D019 Ti3In (space group P63/mmc), Zr substituting for Ti, 1 in 18; r2SCAN+SOC; electronic DOS in a window of about ±0.4 eV centered on the Fermi energy: 1.120 states/eV per atom
Ni2 Sc5 Sn1 (space group Fmmm, no. 69); HISS; electronic DOS in a window of about ±0.4 eV centered on the Fermi energy: 0.753 states/eV per atom
C3 N4 Zr7 (space group Cm, no. 8), As_N (site 2 of 4), on 1 of 12 sublattice sites; DFT (LDA); electronic DOS in a window of about ±0.4 eV centered on the Fermi energy: 0.266 states/eV per atom
orthorhombic lanthanum copper oxide, Ba_La, on 1 of 8 sublattice sites; WC; electronic DOS in a window of about ±0.4 eV centered on the Fermi energy: 0.197 states/eV per atom